DFT results

* BiTaO4 (Cm), (010) surface, 5.9 Å film: HISS ionization potential (IP) 6.75 eV
* HfTiNi<sub>2</sub>Ge<sub>4</sub> (P4mm), vanadium incorporated on the hafnium sublattice, 1 out of 4: r2SCAN+SOC (remark: doubtful: it includes the strain energy of another functional's geometry) energy of substitution 1.51 eV
* GaAl<sub>2</sub>As<sub>3</sub> (Pmn2<sub>1</sub>), (100)-oriented surface, thickness t = 6.0 Å: TASK calculated direct band gap 1.331 eV
* NaLaSe<sub>2</sub> (R-3m), (10-10)-oriented surface, thickness t = 12.5 Å: DFT-HSE06 ionization potential (IP) 5.20 eV